vdW-DF3-opt2 predicts that TiNbSe3 (P6322) has an E<sub>form</sub> of -1.1 eV/atom.
r²SCAN+U gives FeO2 (Ima2) an E<sub>form</sub> of -0.9 eV/atom.
r²SCAN+U gives FeMgNiO<sub>6</sub>Ru (R3, #146) an E<sub>form</sub> of -1.7 eV/atom.
DFT (r2SCAN) gives As<sub>2</sub>NiZr (I-42d, #122) an E<sub>form</sub> of -0.5 eV/atom.
DFT (r2SCAN) gives FeCoGe4 (P4/nbm, No. 125) an E<sub>form</sub> of 0.1 eV/atom.
hybrid DFT (HSE06) predicts that Al<sub>2</sub>CrLa<sub>2</sub>O<sub>9</sub>Sr (I4/mmm, #139) has an E<sub>form</sub> of -3.1 eV/atom.
r²SCAN+U gives CoGaNbO6 (P2/c, No. 13) an E<sub>form</sub> of -2.0 eV/atom.
DFT (r2SCAN) gives Ga<sub>2</sub>Mg<sub>3</sub>O<sub>6</sub> (Pmma, #51) (no spin) an E<sub>form</sub> of -2.6 eV/atom.
r²SCAN+rVV10 predicts that Zn3ZrS5 (Pnma) has an E<sub>form</sub> of -1.2 eV/atom.
DFT (r2SCAN) gives Ba<sub>2</sub>CrO<sub>6</sub>Ru (P-3m1, #164) an E<sub>form</sub> of -2.4 eV/atom.
optB86b-vdW gives carbon dioxide (CO<sub>2</sub>) (Ima2, #46) an E<sub>form</sub> of -1.1 eV/atom.
r²SCAN+rVV10 predicts that boron monoxide (BO) (Pnnm, #58) has an E<sub>form</sub> of -2.0 eV/atom.
HSEsol gives Li<sub>8</sub>Se<sub>6</sub>Si (I-4, #82) an E<sub>form</sub> of -1.2 eV/atom.
DFT (r2SCAN) predicts that Mg3Mn2N4 (P1) has an E<sub>form</sub> of -0.8 eV/atom.
HSEsol gives BaAgAs (P-6m2) an E<sub>form</sub> of -0.9 eV/atom.
DFT (r2SCAN) predicts that SrCoSb2S5 (P-1) has an E<sub>form</sub> of -0.8 eV/atom.